Within a mean-field microkinetic model on rev-vdW-DF2 (worse than guessing on published processes), thermal ALD of ScSi on Sc/Si-terminated ScSi(010) (axes c < a < b) from ScCp3, then SiCl4, then H2 (doses: 10 Pa for 2 s then 100 Pa for 10 s then 100 Pa for 10 s, with 5 s purges) (remark: this model missed its lab check; the model has no silicide that is richer in Si; the precursor already loosens a ligand as it lands; the model has no sink for the precursor's carbon, so any that stays limits growth; some by-products' volatility is assumed; saturation is unsure, as dense layers rebuild the surface; no growth of ScSi, with solid Sc2C3 favoured; that may be false, as this functional puts deposition too far uphill) is found to have a net growth per cycle of scandium at a deposition temperature of 400 °C of 0.094 atoms/nm². The removal of one surface atom as NH3(g) on GaN(10-10), with one OH on each top Ga and one H on each top N, after adsorbing 2.0 HF per nm² (0.99 nm² cell) was studied in r2SCAN+rVV10 (remark: not checked against measurements; a rebuilt layer, which a real surface needn't reach; an upper bound), where its ΔE_rem (minimum over sites found, any ligands supplied by the surface) equals 0.97 eV. Within r2SCAN+rVV10, polar orthorhombic (Pca21) HfO2 with Sr on 3.12% of the cation sites, compensating vacancies on 1.56% of the O sites and uncompensated vacancies on 1.56% of the O sites (stress-free, one quasi-random Hf31SrO62 cell, uniform polarization reversal through the tetragonal structure) (remark: the tetragonal structure is distorted) is found to have a V‡ per cation site of 33.51 Å3 and a theoretical band gap (at the transition state) of 1.9 eV. an intact O2 molecule in the interstitial space of amorphous In–Ga–Zn oxide (In/Ga/Zn = 2/1/2) (sites beside voids, averaged) was studied in HSE06 (relaxed in HSE06) (remark: a learned potential made the glass; not checked against measurements, and a related check on crystals missed), where its (0/2-) charge transition level below the CBM equals 0.48 eV and its (-/2-) charge transition level below the CBM equals 0.38 eV. the aqueous cleavage of the Si-O bond of SiF-O at a corner of the cube Si8O12, whose other corners bear H (a cluster model of SiO2) by water (+3 explicit H2O, pure H2O, associative) was studied in ωB97M-V/C-PCM//B3LYP-D4 (remark: this method missed its lab check), where its Gibbs free energy of association of the separated reactants into the reactant complex at 25 °C equals 28.3 kJ mol⁻¹, its ΔG_IM relative to the sum of the isolated reactants (adduct intermediate, T = 25 °C) equals 53.9 kJ mol⁻¹, its Gibbs energy change from the separated reactants to transition state 2 (Si–O bond scission accompanied by 2 hydrogen transfers) at 25 °C equals 70.4 kJ mol⁻¹ and its G(product complex) − G(separated reactants) at 25 °C equals 18.9 kJ mol⁻¹. an O dangling bond (backed by one Si) with added H near the interface of amorphous SiO2 on monolayer MoS2 (distance from interface 2 into the amorphous SiO2: 0.8 Å) was studied in r2SCAN+rVV10 (remark: one site in one model; includes a wider rearrangement of the stack; a lower structure may be missing; the same calculation in HSE06 missed its lab check), where its E_b(H) at constant q = 0 (vs. free H atom, E_b > 0 means bound) equals 5.08 eV and its energy released on binding a free H atom, Fermi level at the valence band maximum of monolayer MoS2 equals 4.52 eV. Within r2SCAN ΔSCF on r2SCAN+rVV10 geometries, a Cl atom (in Cl4Ta; bonded to Ta, and to Ga of the surface; Cl-Ta 2.40 Å, Cl-surface Ga 2.36 Å; one of 2 alike) of reacted TaCl5 (split into Cl4Ta (on Ga and O) and Cl (on Ga)) on β-Ga2O3 (010) surface without adsorbates (surface coverage 0.73 nm⁻²) (remark: its lab check passed, but had no case like this; the surface is metastable, as it has a lower form; other products may be lower) is found to have an E_B(Cl 2p3/2) (adsorbate-free surface E_vac = 0, calibrated to one experimental line) of 205.51 eV. The Sn–vacancy complex (Sn(In)–V(In)) in bixbyite indium oxide (In sites: CN = 6 to O, d_avg = 2.18 Å, and CN = 6 to O, d_avg = 2.19 Å, M = 1 μB (q = +1), 0 μB (q = 0)) was studied in HSE06 + one-dimensional multiphonon theory (remark: one charge is never the lowest (negative U); a lower electronic state was found; the host also self-traps holes; from an extrapolated curve; such values missed their lab check badly, and real capture can be far faster), where its direct multiphonon hole capture cross-section at room temperature, charge state 0 equals 1.5e-15 cm², its direct multiphonon hole capture cross-section at 150 K, charge state 0 equals 1.3e-15 cm², its direct multiphonon hole capture cross-section at 450 K, charge state 0 equals 1.6e-15 cm², its nonradiative hole capture coefficient at room temperature, direct multiphonon emission, for a centre initially in charge state 0 equals 7.7e-09 cm³/s and its apparent activation energy E_σ for hole capture at charge 0, from the cross-section near 300 K equals 0.01 eV.